First-principles data

Rb3Na2Lu5O10 (R-3m) / hybrid DFT (HSE06) / calculated minimum direct band gap: 5.27 eV
Rb2Mn3O4 (C2/c) / DFT (r2SCAN) / calculated minimum direct band gap: 1.20 eV
Li2BeF4 (dilithium tetrafluoroberyllate) (Cm) / DFT (r2SCAN) / calculated minimum direct band gap: 9.54 eV
Hg2PtI6 (P-1) / hybrid DFT (HSE06) / calculated minimum direct band gap: 2.37 eV